Ag substituting for Pt (next to 4 Fe and 8 Ni) in Fe4Pt5Ni7 (space group P-4m2) (20% Ag) was studied in PBEsol, where its density of states within about 0.4 eV of the Fermi level equals 0.933 states/eV per atom, its spin polarisation near the Fermi level equals -54.71 %, its net spin moment of the cell equals 18.19 μB and its largest spin moment on one atom equals 3.033 μB.
NbWMo$_2$Se$_8$ (space group Pmm2) was studied in r2SCAN+D3(BJ), where its density of states within about 0.4 eV of the Fermi level equals 0.257 states/eV per atom.